First-principles data

Task: estimate the GGA-PBEsol result for the Vac(Te) (q = 0) defect (site 1 of 7) in Pb2Cd5Te7 [#1] (cell size N_atoms = 28).
Answer: mean outward shift of the defect site's first shell of neighbours -0.239 Å and largest shift of a host atom 0.868 Å

Q: What does vdW-DF-cx give for a neutral F interstitial in In3Ga4P5As2 [Cm] (42-atom cell, from the pure elements) (remark: doubtful: it includes the strain energy of another functional's geometry)?
A: The formation energy is -1.80 eV.